Computed values

aqueous cleavage of the Si-N bond of Si(OSi(OH)3)(OH)2-NHSiH3 (a cluster model of nitride with silica on it) by acid hydrolysis with H3O⁺, 3 additional explicit water molecules, 1 M etchant, associative mechanism
functional: ωB97M-V/SMD//B3LYP-D4
remark: this method missed its lab check; ωB97M-V's Si-N barriers are far below those from measured etch rates
electronic part (gas phase) of the Gibbs activation barrier at 25 °C: -119.4 kJ/mol
solvation contribution to the Gibbs free energy of activation (implicit solvent, 25 °C): 71.6 kJ/mol
zero-point component ΔE_ZPE of the Gibbs activation energy at 25 °C: 22.0 kJ/mol
thermal correction to ΔH‡ at 25 °C (ZPE not included): -10.4 kJ/mol
contribution of the entropy of activation to ΔG‡ at 25 °C (−TΔS‡): 78.3 kJ/mol

aqueous cleavage of the Si-H bond of Si(OSiH3)3-H (a cluster model of silicon's native oxide) by water (helped by F⁻), 3 additional explicit water molecules, 1 M etchant, associative mechanism
functional: ωB97M-V/SMD//B3LYP-D4
remark: this method missed its lab check
electronic part (gas phase) of the Gibbs activation barrier at 25 °C: -52.1 kJ/mol
solvation contribution to the Gibbs free energy of activation (implicit solvent, 25 °C): 75.2 kJ/mol
zero-point component ΔE_ZPE of the Gibbs activation energy at 25 °C: 3.0 kJ/mol
thermal correction to ΔH‡ at 25 °C (ZPE not included): -6.2 kJ/mol
contribution of the entropy of activation to ΔG‡ at 25 °C (−TΔS‡): 72.3 kJ/mol

Si-Si bond breaking by aqueous HF in the presence of acetic acid for silicon modeled as a SiH(SiH3)2-SiH3 cluster, associative reaction path, 1 M etchant as a preformed complex, 3 added explicit waters
functional: ωB97M-V/SMD//B3LYP-D4
remark: this method missed its lab check
electronic part (gas phase) of the Gibbs activation barrier at 25 °C: 104.3 kJ/mol
solvation contribution to the Gibbs free energy of activation (implicit solvent, 25 °C): -28.7 kJ/mol
zero-point component ΔE_ZPE of the Gibbs activation energy at 25 °C: -5.0 kJ/mol
thermal correction to ΔH‡ at 25 °C (ZPE not included): 2.0 kJ/mol
contribution of the entropy of activation to ΔG‡ at 25 °C (−TΔS‡): 51.9 kJ/mol

reaction of NH2OH, via its O atom, with the Ga2O3 cluster model Ga(OH)2(H2O)-OGa(OH)2(H2O) that breaks the Ga–O bond in aqueous solution, 3 additional explicit water molecules, 1 M etchant, pathway in which the metal first binds the incoming group
functional: ωB97M-V/SMD//B3LYP-D4
remark: this method missed its lab check; the metal has fewer neighbors than in many solids, so may react far more easily than its film; the metal may hold too few waters; ωB97M-V's barriers on metals are below measured ones; forms with a further bridge, which can be much lower, were left out
electronic part (gas phase) of the Gibbs activation barrier at 25 °C: 70.9 kJ/mol
solvation contribution to the Gibbs free energy of activation (implicit solvent, 25 °C): -32.2 kJ/mol
zero-point component ΔE_ZPE of the Gibbs activation energy at 25 °C: -8.6 kJ/mol
thermal correction to ΔH‡ at 25 °C (ZPE not included): -3.5 kJ/mol
contribution of the entropy of activation to ΔG‡ at 25 °C (−TΔS‡): 8.0 kJ/mol

aqueous cleavage of the Si-O bond of Si(CH3)-O at a corner of the cage Si4O6, whose other corners bear H (a cluster model of a low-k organosilicate) by HF with H3O⁺, associative reaction path, 1 M etchant as a preformed complex, 3 added explicit waters
functional: ωB97M-V/SMD//B3LYP-D4
remark: this method missed its lab check
electronic part (gas phase) of the Gibbs activation barrier at 25 °C: 87.2 kJ/mol
solvation contribution to the Gibbs free energy of activation (implicit solvent, 25 °C): -77.5 kJ/mol
zero-point component ΔE_ZPE of the Gibbs activation energy at 25 °C: 9.4 kJ/mol
thermal correction to ΔH‡ at 25 °C (ZPE not included): 0.5 kJ/mol
contribution of the entropy of activation to ΔG‡ at 25 °C (−TΔS‡): 55.3 kJ/mol

aqueous cleavage of the Zn-O bond of Zn(OH)(H2O)2-OZn(OH)(H2O)2 (a cluster model of an oxide of In, Ga, Zn or Sn, such as IGZO or ITO) by Cl⁻, 3 additional explicit water molecules, 1 M etchant, pathway in which the metal first binds the incoming group
functional: ωB97M-V/SMD//B3LYP-D4
remark: this method missed its lab check; the metal has fewer neighbors than in many solids, so may react far more easily than its film; the metal may hold too few waters; ωB97M-V's barriers on metals are below measured ones; forms with a further bridge, which can be much lower, were left out
electronic part (gas phase) of the Gibbs activation barrier at 25 °C: 26.9 kJ/mol
solvation contribution to the Gibbs free energy of activation (implicit solvent, 25 °C): 10.9 kJ/mol
zero-point component ΔE_ZPE of the Gibbs activation energy at 25 °C: -3.6 kJ/mol
thermal correction to ΔH‡ at 25 °C (ZPE not included): -2.5 kJ/mol
contribution of the entropy of activation to ΔG‡ at 25 °C (−TΔS‡): 5.0 kJ/mol

aqueous Si–O hydrolysis (cluster: SiF3-OSi(OH)3, model for: SiO2, reagent: H2O, assisting species: HF), 3 additional explicit water molecules, 1 M etchant, associative mechanism
functional: ωB97M-V/SMD//B3LYP-D4
remark: this method missed its lab check
electronic part (gas phase) of the Gibbs activation barrier at 25 °C: 95.7 kJ/mol
solvation contribution to the Gibbs free energy of activation (implicit solvent, 25 °C): -44.8 kJ/mol
zero-point component ΔE_ZPE of the Gibbs activation energy at 25 °C: -2.2 kJ/mol
thermal correction to ΔH‡ at 25 °C (ZPE not included): -3.2 kJ/mol
contribution of the entropy of activation to ΔG‡ at 25 °C (−TΔS‡): 8.1 kJ/mol

the aqueous cleavage of the Si-H bond of Si(OH)2F-H by OH⁻, 3 further explicit waters, etchant at 1 mol/L, associative path
functional: ωB97M-V/SMD//B3LYP-D4
remark: this method missed its lab check
electronic part (gas phase) of the Gibbs activation barrier at 25 °C: 48.0 kJ/mol
solvation contribution to the Gibbs free energy of activation (implicit solvent, 25 °C): 7.4 kJ/mol
zero-point component ΔE_ZPE of the Gibbs activation energy at 25 °C: -10.8 kJ/mol
thermal correction to ΔH‡ at 25 °C (ZPE not included): -2.2 kJ/mol
contribution of the entropy of activation to ΔG‡ at 25 °C (−TΔS‡): 4.2 kJ/mol

the aqueous cleavage of the Si-O bond of Si(OSiH3)(OH)2-OSiH3 (a cluster model of SiO2) by H2F3⁻, 3 further explicit waters, etchant at 1 mol/L, associative path
functional: ωB97M-V/SMD//B3LYP-D4
remark: this method missed its lab check
electronic part (gas phase) of the Gibbs activation barrier at 25 °C: -103.5 kJ/mol
solvation contribution to the Gibbs free energy of activation (implicit solvent, 25 °C): 70.5 kJ/mol
zero-point component ΔE_ZPE of the Gibbs activation energy at 25 °C: 16.3 kJ/mol
thermal correction to ΔH‡ at 25 °C (ZPE not included): -5.0 kJ/mol
contribution of the entropy of activation to ΔG‡ at 25 °C (−TΔS‡): 70.1 kJ/mol

the aqueous cleavage of the Si-N bond of Si(NH2)-NH at a corner of the cage Si4(NH)6, whose other corners bear H (a cluster model of silicon nitride) by HF2⁻, 3 further explicit waters, etchant at 1 mol/L, associative path
functional: ωB97M-V/SMD//B3LYP-D4
remark: this method missed its lab check; ωB97M-V's Si-N barriers are far below those from measured etch rates
electronic part (gas phase) of the Gibbs activation barrier at 25 °C: -23.2 kJ/mol
solvation contribution to the Gibbs free energy of activation (implicit solvent, 25 °C): -18.6 kJ/mol
zero-point component ΔE_ZPE of the Gibbs activation energy at 25 °C: 22.1 kJ/mol
thermal correction to ΔH‡ at 25 °C (ZPE not included): -2.0 kJ/mol
contribution of the entropy of activation to ΔG‡ at 25 °C (−TΔS‡): 60.3 kJ/mol

aqueous cleavage of the Ga-O bond of [Ga(OH)3-OSi(OH)3]⁻ (a cluster model of a silicate of Ga) by water, +3 explicit H2O, pure H2O, hydrolysis
functional: ωB97M-V/SMD//B3LYP-D4
remark: this method missed its lab check; the metal has fewer neighbors than in many solids, so may react far more easily than its film; the metal may hold too few waters; ωB97M-V's barriers on metals are below measured ones; forms with a further bridge, which can be much lower, were left out
electronic part (gas phase) of the Gibbs activation barrier at 25 °C: 105.4 kJ/mol
solvation contribution to the Gibbs free energy of activation (implicit solvent, 25 °C): -28.1 kJ/mol
zero-point component ΔE_ZPE of the Gibbs activation energy at 25 °C: -6.1 kJ/mol
thermal correction to ΔH‡ at 25 °C (ZPE not included): -1.7 kJ/mol
contribution of the entropy of activation to ΔG‡ at 25 °C (−TΔS‡): 3.2 kJ/mol

aqueous cleavage of the Si-N bond of Si(OPO(OH)2)(OH)2-NHSiH3 (a cluster model of nitride in phosphoric acid) by water, +3 explicit H2O, pure H2O, associative
functional: ωB97M-V/SMD//B3LYP-D4
remark: this method missed its lab check; ωB97M-V's Si-N barriers are far below those from measured etch rates
electronic part (gas phase) of the Gibbs activation barrier at 25 °C: 9.0 kJ/mol
solvation contribution to the Gibbs free energy of activation (implicit solvent, 25 °C): 8.5 kJ/mol
zero-point component ΔE_ZPE of the Gibbs activation energy at 25 °C: 9.4 kJ/mol
thermal correction to ΔH‡ at 25 °C (ZPE not included): -4.3 kJ/mol
contribution of the entropy of activation to ΔG‡ at 25 °C (−TΔS‡): 10.0 kJ/mol

reaction of the OH⁻ anion with Ga(OH)2(H2O)–AsH2 (model compound for GaAs) that cleaves the Ga–As linkage in water, reactants plus 6 explicit H2O, etchant conc. 1 M, hydrolysis route
functional: ωB97M-V/SMD//B3LYP-D4
remark: this method missed its lab check; rough, as its top isn't a saddle; the metal has fewer neighbors than in many solids, so may react far more easily than its film; the metal may hold too few waters; ωB97M-V's barriers on metals are below measured ones
electronic part (gas phase) of the Gibbs activation barrier at 25 °C: 80.7 kJ/mol
solvation contribution to the Gibbs free energy of activation (implicit solvent, 25 °C): 10.8 kJ/mol
zero-point component ΔE_ZPE of the Gibbs activation energy at 25 °C: -10.2 kJ/mol
thermal correction to ΔH‡ at 25 °C (ZPE not included): 0.7 kJ/mol
contribution of the entropy of activation to ΔG‡ at 25 °C (−TΔS‡): -5.1 kJ/mol

breaking of the Al-O bond in a cluster model of Al2O3, Al(OH)F(H2O)-OAl(OH)2(H2O), on reaction with HF in the aqueous phase, 3 additional explicit water molecules, 1 M etchant, pathway in which the metal first binds the incoming group
functional: ωB97M-V/SMD//B3LYP-D4
remark: this method missed its lab check; the metal has fewer neighbors than in many solids, so may react far more easily than its film; the metal may hold too few waters; ωB97M-V's barriers on metals are below measured ones; forms with a further bridge, which can be much lower, were left out
electronic part (gas phase) of the Gibbs activation barrier at 25 °C: 107.9 kJ/mol
solvation contribution to the Gibbs free energy of activation (implicit solvent, 25 °C): -32.2 kJ/mol
zero-point component ΔE_ZPE of the Gibbs activation energy at 25 °C: -11.3 kJ/mol
thermal correction to ΔH‡ at 25 °C (ZPE not included): 0.4 kJ/mol
contribution of the entropy of activation to ΔG‡ at 25 °C (−TΔS‡): -2.4 kJ/mol

aqueous cleavage of the Si-Sb bond of SiH2(OH)-SbH2 (a cluster model of antimony-doped silicon) by HF, 3 additional explicit water molecules, 1 M etchant, associative mechanism
functional: ωB97M-V/SMD//B3LYP-D4
remark: this method missed its lab check
electronic part (gas phase) of the Gibbs activation barrier at 25 °C: 23.0 kJ/mol
solvation contribution to the Gibbs free energy of activation (implicit solvent, 25 °C): -21.8 kJ/mol
zero-point component ΔE_ZPE of the Gibbs activation energy at 25 °C: 3.2 kJ/mol
thermal correction to ΔH‡ at 25 °C (ZPE not included): -1.4 kJ/mol
contribution of the entropy of activation to ΔG‡ at 25 °C (−TΔS‡): 52.7 kJ/mol

Si–Si backbond cleavage by aqueous HF2⁻ at SiF-Si in the H-terminated Si9 dimer cluster model of Si(100), 3 additional explicit water molecules, 1 M etchant, associative mechanism
functional: ωB97M-V/SMD//B3LYP-D4
remark: this method missed its lab check; rough, as its top isn't a saddle; B3LYP-D4 and ωB97M-V disagree, so the saddle may be misplaced
electronic part (gas phase) of the Gibbs activation barrier at 25 °C: -68.1 kJ/mol
solvation contribution to the Gibbs free energy of activation (implicit solvent, 25 °C): 83.0 kJ/mol
zero-point component ΔE_ZPE of the Gibbs activation energy at 25 °C: 1.0 kJ/mol
thermal correction to ΔH‡ at 25 °C (ZPE not included): 4.4 kJ/mol
contribution of the entropy of activation to ΔG‡ at 25 °C (−TΔS‡): 45.0 kJ/mol

aqueous cleavage of the Ga-O bond of [Ga(OH)3-OSi(OH)3]⁻ (a cluster model of a silicate of Ga) by acid hydrolysis with H3O⁺, reactants plus 3 explicit H2O, etchant conc. 1 M, hydrolysis route
functional: ωB97M-V/SMD//B3LYP-D4
remark: this method missed its lab check; the metal has fewer neighbors than in many solids, so may react far more easily than its film; the metal may hold too few waters; ωB97M-V's barriers on metals are below measured ones; forms with a further bridge, which can be much lower, were left out
electronic part (gas phase) of the Gibbs activation barrier at 25 °C: 67.0 kJ/mol
solvation contribution to the Gibbs free energy of activation (implicit solvent, 25 °C): -28.9 kJ/mol
zero-point component ΔE_ZPE of the Gibbs activation energy at 25 °C: -5.0 kJ/mol
thermal correction to ΔH‡ at 25 °C (ZPE not included): -0.5 kJ/mol
contribution of the entropy of activation to ΔG‡ at 25 °C (−TΔS‡): 0.1 kJ/mol

aqueous oxidation of the Si-Si bond of SiH(OH)-SiH2 in the ring SiH(OH)(SiH2)3 (a cluster model of amorphous silicon) by HO2⁻, 1 M etchant, +3 explicit H2O, multi-step oxidation
functional: ωB97M-V/SMD//B3LYP-D4
remark: this method missed its lab check
electronic part (gas phase) of the Gibbs activation barrier at 25 °C: 14.8 kJ/mol
solvation contribution to the Gibbs free energy of activation (implicit solvent, 25 °C): -0.7 kJ/mol
zero-point component ΔE_ZPE of the Gibbs activation energy at 25 °C: 0.4 kJ/mol
thermal correction to ΔH‡ at 25 °C (ZPE not included): -2.2 kJ/mol
contribution of the entropy of activation to ΔG‡ at 25 °C (−TΔS‡): 7.9 kJ/mol

aqueous cleavage of the Zn-O bond of Zn(OH)(H2O)2-OZn(OH)(H2O)2 (a cluster model of an oxide of In, Ga, Zn or Sn, such as IGZO or ITO) by water, +3 explicit H2O, pure H2O, hydrolysis
functional: ωB97M-V/SMD//B3LYP-D4
remark: this method missed its lab check; the metal has fewer neighbors than in many solids, so may react far more easily than its film; the metal may hold too few waters; ωB97M-V's barriers on metals are below measured ones; forms with a further bridge, which can be much lower, were left out
electronic part (gas phase) of the Gibbs activation barrier at 25 °C: 35.3 kJ/mol
solvation contribution to the Gibbs free energy of activation (implicit solvent, 25 °C): -1.9 kJ/mol
zero-point component ΔE_ZPE of the Gibbs activation energy at 25 °C: -0.9 kJ/mol
thermal correction to ΔH‡ at 25 °C (ZPE not included): -0.2 kJ/mol
contribution of the entropy of activation to ΔG‡ at 25 °C (−TΔS‡): 1.2 kJ/mol

H3PO4-aided reaction of Si(NH2)(OH)2-NHSiH3 (SiN cluster model) with liquid water to break the Si-N bond, 3 additional explicit water molecules, 1 M etchant, associative mechanism
functional: ωB97M-V/SMD//B3LYP-D4
remark: this method missed its lab check; probably overstates the barrier, as another protonated group would leave first; ωB97M-V's Si-N barriers are far below those from measured etch rates
electronic part (gas phase) of the Gibbs activation barrier at 25 °C: 60.7 kJ/mol
solvation contribution to the Gibbs free energy of activation (implicit solvent, 25 °C): -2.3 kJ/mol
zero-point component ΔE_ZPE of the Gibbs activation energy at 25 °C: -11.3 kJ/mol
thermal correction to ΔH‡ at 25 °C (ZPE not included): 0.5 kJ/mol
contribution of the entropy of activation to ΔG‡ at 25 °C (−TΔS‡): -2.5 kJ/mol

aqueous cleavage of the Zn-O bond of Zn(OH)(H2O)2-OIn(OH)2(H2O) (a cluster model of an oxide of In, Ga, Zn or Sn, such as IGZO or ITO) by water, +3 explicit H2O, pure H2O, hydrolysis
functional: ωB97M-V/SMD//B3LYP-D4
remark: this method missed its lab check; the metal has fewer neighbors than in many solids, so may react far more easily than its film; the metal may hold too few waters; ωB97M-V's barriers on metals are below measured ones; forms with a further bridge, which can be much lower, were left out
electronic part (gas phase) of the Gibbs activation barrier at 25 °C: 94.3 kJ/mol
solvation contribution to the Gibbs free energy of activation (implicit solvent, 25 °C): -60.9 kJ/mol
zero-point component ΔE_ZPE of the Gibbs activation energy at 25 °C: -0.1 kJ/mol
thermal correction to ΔH‡ at 25 °C (ZPE not included): -0.3 kJ/mol
contribution of the entropy of activation to ΔG‡ at 25 °C (−TΔS‡): 0.7 kJ/mol

aqueous reaction of H2SO4 with Si(OH)3–NH2 (a molecular model of silicon nitride) to cleave the Si–N linkage, associative reaction path, 1 M etchant as a preformed complex, 3 added explicit waters
functional: ωB97M-V/SMD//B3LYP-D4
remark: this method missed its lab check; ωB97M-V's Si-N barriers are far below those from measured etch rates
electronic part (gas phase) of the Gibbs activation barrier at 25 °C: -2.5 kJ/mol
solvation contribution to the Gibbs free energy of activation (implicit solvent, 25 °C): 52.5 kJ/mol
zero-point component ΔE_ZPE of the Gibbs activation energy at 25 °C: -16.8 kJ/mol
thermal correction to ΔH‡ at 25 °C (ZPE not included): 5.3 kJ/mol
contribution of the entropy of activation to ΔG‡ at 25 °C (−TΔS‡): -11.7 kJ/mol

the aqueous cleavage of the Si-N bond of Si(NHSiH3)3-NH2 (a cluster model of silicon nitride) by HF with H3PO4, 3 further explicit waters, etchant at 1 mol/L, its parts already together, associative path
functional: ωB97M-V/SMD//B3LYP-D4
remark: this method missed its lab check; ωB97M-V's Si-N barriers are far below those from measured etch rates
electronic part (gas phase) of the Gibbs activation barrier at 25 °C: 79.2 kJ/mol
solvation contribution to the Gibbs free energy of activation (implicit solvent, 25 °C): 0.4 kJ/mol
zero-point component ΔE_ZPE of the Gibbs activation energy at 25 °C: -8.9 kJ/mol
thermal correction to ΔH‡ at 25 °C (ZPE not included): 1.1 kJ/mol
contribution of the entropy of activation to ΔG‡ at 25 °C (−TΔS‡): -4.0 kJ/mol

the aqueous cleavage of the Ge-O bond of Ge(OH)F2-OGe(OH)3 (a cluster model of GeO2) by F⁻, 3 further explicit waters, etchant at 1 mol/L, associative path
functional: ωB97M-V/SMD//B3LYP-D4
remark: this method missed its lab check
electronic part (gas phase) of the Gibbs activation barrier at 25 °C: 55.0 kJ/mol
solvation contribution to the Gibbs free energy of activation (implicit solvent, 25 °C): -17.1 kJ/mol
zero-point component ΔE_ZPE of the Gibbs activation energy at 25 °C: -12.1 kJ/mol
thermal correction to ΔH‡ at 25 °C (ZPE not included): -3.0 kJ/mol
contribution of the entropy of activation to ΔG‡ at 25 °C (−TΔS‡): 4.6 kJ/mol